First-principles data

fcc Al, tantalum–vacancy pair moving on the aluminum sublattice, path: the lowest for long-range travel; r²SCAN; migration barrier: 2.28 eV
Cu (Fm3̄m), vacancy-mediated ruthenium diffusion, on Cu's site, paired with a vacancy of Cu; RPBE on r²SCAN geometries (remark: not checked against measurements); migration barrier (in all three dimensions): 1.17 eV; top of the highest hop in which the guest moves (above the lowest guest-vacancy pair): 1.17 eV; solute-vacancy binding energy (positive if they attract): 0.01 eV
3C-SiC (F-43m), Sn migration by the interstitial mechanism, path: the lowest for long-range travel, charge +4; HSE06 (remark: not checked against measurements); migration barrier: 4.97 eV
HfN (hafnium nitride) (Fm3̄m), hafnium vacancy hopping, self-diffusion; RPBE on r²SCAN geometries (remark: not checked against measurements; activation energies built on it missed their lab check); migration barrier (in all three dimensions): 4.42 eV
Ru_ad on Al-terminated RuAl(100) (CsCl prototype), ideal cut, lowest-energy termination; PBEsol (remark: the same calculation in r2SCAN missed its lab check on pure metals' adatoms; uses lower magnetic states in which it wasn't relaxed); migration barrier: 1.52 eV; activation energy of diffusion, formation plus migration (stoichiometric crystal at 300 °C): 3.36 eV
NiSi (nickel silicide) (Pnma), vacancy-mediated magnesium diffusion, on Si's site, paired with a vacancy of Si, axes b < a < c; PBEsol on r²SCAN geometries (remark: not checked against measurements; an upper bound; activation energies built on it missed their lab check); migration barrier (along [010]): 1.49 eV; upper bound on the migration barrier (in all three dimensions): 1.95 eV; top of the highest hop in which the guest moves (above the lowest guest-vacancy pair): 0.34 eV
Si vacancy on Ni/Si-terminated δ-Ni2Si(001), ideal cut, lowest-energy termination; RPBE (remark: the same calculation in r2SCAN missed its lab check on pure metals' adatoms; its lowest form is Si vacancy plus Ni vacancy plus Ni adatom; a lower form of the defect may exist; may not be converged with the cell's size; this ideal face wouldn't be stable in equilibrium); migration barrier (along [010]): 0.93 eV; saddle-point energy relative to the unreconstructed defect (along [010]): 0.75 eV
adatom in the W/bcc-W(111) system, ideal cut; r²SCAN (remark: this method missed its lab check; this ideal face wouldn't be stable in equilibrium); migration barrier: 2.61 eV
Ni₂Al₃ intermetallic (P3̄m1), Ni on Al's site paired with one Al vacancy; r²SCAN (remark: this method missed its lab check on diffusion in compounds; its lowest form is Ni vacancy plus 2 × Ni on Al's site; a lower path may exist); migration barrier (in the basal plane): 1.31 eV; activation energy of diffusion, formation plus migration (in the basal plane, stoichiometric crystal at 300 °C): 6.70 eV; migration barrier counted from the lowest metastable state on its path (in the basal plane): 1.03 eV; saddle-point energy relative to the unreconstructed defect (in the basal plane): 1.11 eV; migration barrier (along c): 1.41 eV; activation energy of diffusion, formation plus migration (along c, stoichiometric crystal at 300 °C): 6.80 eV
Ru (P63/mmc), Co migration by the vacancy mechanism, on Ru's site, paired with a vacancy of Ru; optB86b-vdW on r²SCAN geometries (remark: not checked against measurements); migration barrier (in all three dimensions): 2.03 eV; top of the highest hop in which the guest moves (above the lowest guest-vacancy pair): 1.79 eV; solute-vacancy binding energy (positive if they attract): 0.11 eV
Al₃Nb intermetallic (I4/mmm), Al on Nb's site paired with one Nb vacancy, D022 structure; r²SCAN (remark: this method missed its lab check on diffusion in compounds); migration barrier (in the basal plane): 4.88 eV; activation energy of diffusion, formation plus migration (in the basal plane, stoichiometric crystal at 300 °C): 9.50 eV; migration barrier counted from the lowest metastable state on its path (in the basal plane): 4.69 eV; migration barrier (along c): 5.86 eV; activation energy of diffusion, formation plus migration (along c, stoichiometric crystal at 300 °C): 10.47 eV; migration barrier counted from the lowest metastable state on its path (along c): 5.57 eV
Mo vacancy on Mo/Si-terminated A15 Mo3Si(211), ideal cut, lowest-energy termination; PBEsol (remark: the same calculation in r2SCAN missed its lab check on pure metals' adatoms; a lower path may exist; this ideal face wouldn't be stable in equilibrium); migration barrier (along [01-1]): 3.00 eV; activation energy of diffusion, formation plus migration (along [01-1], stoichiometric crystal at 300 °C): 3.56 eV
fcc Ir (Fm3̄m), titanium–vacancy pair moving on the iridium sublattice, path: the lowest for long-range travel; r²SCAN; migration barrier: 2.66 eV
cubic O₃Y₂ (Ia3̄), migration of the germanium interstitial, path: the lowest for long-range travel, charge +4; HSE06 (remark: not checked against measurements); migration barrier: 2.15 eV; migration volume (positive if pressure raises the barrier): -6.6 Å³; slope of the migration barrier with tensile biaxial strain in the (001) plane (minimum over orientations): -74 meV/%; slope of the migration barrier with tensile biaxial strain in the (001) plane (maximum over orientations): 159 meV/%; slope of the migration barrier with tensile strain under uniaxial stress along [110] (minimum over orientations): -98 meV/%; slope of the migration barrier with tensile strain under uniaxial stress along [110] (maximum over orientations): 135 meV/%
zinc-blende SZn (F4̄3m), migration of the fluorine interstitial, path: the lowest for long-range travel, charge -1; r²SCAN (remark: not checked against measurements); migration barrier: 1.35 eV; migration volume (positive if pressure raises the barrier): -2.3 Å³; slope of the migration barrier with tensile biaxial strain in the (001) plane (minimum over orientations): -19 meV/%; slope of the migration barrier with tensile biaxial strain in the (001) plane (maximum over orientations): 23 meV/%; slope of the migration barrier with tensile strain under uniaxial stress along [110] (minimum over orientations): -50 meV/%; slope of the migration barrier with tensile strain under uniaxial stress along [110] (maximum over orientations): 30 meV/%
the Hf vacancy on Hf/Si-terminated FeB-type HfSi(110), ideal cut; PBEsol (remark: the same calculation in r2SCAN missed its lab check on pure metals' adatoms; another, rearranged cut of this plane is lower; this ideal face wouldn't be stable in equilibrium); migration barrier (along [001]): 3.77 eV
Mo (Im3̄m), vacancy-mediated copper diffusion, on Mo's site, paired with a vacancy of Mo; r²SCAN (remark: not checked against measurements); migration barrier (in all three dimensions): 1.35 eV; top of the highest hop in which the guest moves (above the lowest guest-vacancy pair): 0.59 eV; solute-vacancy binding energy (positive if they attract): 0.24 eV
Ti₂AlN (titanium aluminum nitride) (P6₃/mmc), migration of the tungsten interstitial; PBEsol on r²SCAN geometries (remark: not checked against measurements; a lower, disordered structure isn't counted); migration barrier (within the (001) plane): 0.36 eV; upper bound on the migration barrier (in all three dimensions): 8.70 eV; solution energy at the highest saddle (against bulk W): 4.25 eV
the Ta adatom on Si-terminated CuAl2-type Ta2Si(211), ideal cut; r²SCAN (remark: this method missed its lab check on pure metals' adatoms; its lowest form is Ta on Si's site plus Si adatom; may include the magnetism of the slab's underside; another, rearranged cut of this plane is lower; this ideal face wouldn't be stable in equilibrium); migration barrier (along [-111]): 1.50 eV; activation energy of diffusion, formation plus migration (along [-111], stoichiometric crystal at 300 °C): 2.50 eV; migration barrier counted from the lowest metastable state on its path (along [-111]): 0.59 eV; saddle-point energy relative to the unreconstructed defect (along [-111]): 1.03 eV; migration barrier (across [-111]): 2.51 eV; activation energy of diffusion, formation plus migration (across [-111], stoichiometric crystal at 300 °C): 3.52 eV
c-Si, migration of the indium interstitial, path: the lowest for long-range travel, charge +1; r²SCAN; migration barrier: 0.98 eV
diffusion of the Si vacancy along the Σ3 (111)[1-10] symmetric tilt grain boundary in fluorite NiSi2; r²SCAN (remark: not checked against measurements); migration barrier (along [1-10]): 1.22 eV; migration barrier (along [11-2]): 1.22 eV; migration barrier in the easiest direction minus the bulk's: -0.16 eV; migration barrier in the easiest direction minus the bulk's, plus the segregation energy: 0.90 eV
TaC (tantalum carbide) (Fm3̄m), migration of the nickel interstitial; r²SCAN (remark: not checked against measurements); migration barrier (in all three dimensions): 2.55 eV; solution energy at the highest saddle (against bulk Ni): 7.12 eV
Mo₂N (molybdenum nitride) (I4₁/amd), migration of the aluminum interstitial; optB86b-vdW on r²SCAN geometries (remark: not checked against measurements; the host's order may not be its lowest; the perfect host can distort, which makes this less sure; a lower, rearranged form of the interstitial may be missing; a lower, disordered structure isn't counted); migration barrier (in all three dimensions): 0.67 eV; solution energy at the highest saddle (against bulk Al): 5.45 eV; energy of the true interstitial above the lowest form, where it takes a host atom's site: 0.00 eV; migration barrier as a true interstitial, never resting on a host atom's site: 0.67 eV
TiC (titanium carbide) (Fm3̄m), migration of the copper interstitial; r²SCAN (remark: not checked against measurements); migration barrier (in all three dimensions): 1.75 eV; solution energy at the highest saddle (against bulk Cu): 7.47 eV; energy of the true interstitial above the lowest form, where it takes a host atom's site: 0.06 eV; migration barrier as a true interstitial, never resting on a host atom's site: 1.69 eV
CaF2-type CoSi₂, phosphorus–vacancy pair moving on the silicon sublattice, path: the lowest for long-range travel; r²SCAN (remark: not checked against measurements); migration barrier: 2.30 eV; migration volume (positive if pressure raises the barrier): 3.4 Å³; slope of the migration barrier with tensile biaxial strain in the (001) plane (minimum over orientations): -213 meV/%; slope of the migration barrier with tensile biaxial strain in the (001) plane (maximum over orientations): 57 meV/%; slope of the migration barrier with tensile strain under uniaxial stress along [100] (minimum over orientations): -67 meV/%; slope of the migration barrier with tensile strain under uniaxial stress along [100] (maximum over orientations): 102 meV/%
TiAl3 (I4/mmm), Cu migration by the vacancy mechanism, on Al's site, paired with a vacancy of Al; r²SCAN (remark: not checked against measurements; activation energies built on it missed their lab check); migration barrier (within the (001) plane): 1.39 eV; upper bound on the migration barrier (in all three dimensions): 1.95 eV; top of the highest hop in which the guest moves (above the lowest guest-vacancy pair): 1.39 eV
ZrN (zirconium nitride) (Fm3̄m), vacancy-mediated manganese diffusion, on N's site, paired with a vacancy of N; r²SCAN (remark: not checked against measurements; activation energies built on it missed their lab check); migration barrier (in all three dimensions): 2.53 eV; top of the highest hop in which the guest moves (above the lowest guest-vacancy pair): 1.49 eV
zincite (OZn), aluminum–vacancy pair moving on the zinc sublattice, path: the lowest for long-range travel within one plane, charge -1; HSE06 (remark: not checked against measurements); migration barrier: 2.02 eV
NiAl intermetallic (Pm3̄m), vacancy-mediated gallium diffusion, on Al's site, paired with a vacancy of Al; optB86b-vdW on r²SCAN geometries (remark: not checked against measurements; an upper bound; activation energies built on it missed their lab check); migration barrier (in all three dimensions): 1.80 eV; top of the highest hop in which the guest moves (above the lowest guest-vacancy pair): 1.46 eV
the Ca adatom on Ca/Si-terminated R-3m CaSi2(10-11), ideal cut, lowest-energy termination; PBEsol (remark: the same calculation in r2SCAN missed its lab check on pure metals' adatoms; a lower path may exist; uses lower magnetic states in which it wasn't relaxed; this ideal face wouldn't be stable in equilibrium); migration barrier (across [010]): 2.36 eV; activation energy of diffusion, formation plus migration (across [010], stoichiometric crystal at 300 °C): 3.05 eV
Ta (Im-3m), Cu migration by the interstitial mechanism; PBEsol on r²SCAN geometries (remark: not checked against measurements; activation energies built on it missed their lab check); migration barrier (in all three dimensions): 0.03 eV
TiAlN₂ (titanium aluminum nitride) (I4₁/amd), zinc–vacancy pair moving on the nitrogen sublattice, an ordered alloy; PBEsol on r²SCAN geometries (remark: not checked against measurements; activation energies built on it missed their lab check); migration barrier (in all three dimensions): 3.18 eV; top of the highest hop in which the guest moves (above the lowest guest-vacancy pair): 0.83 eV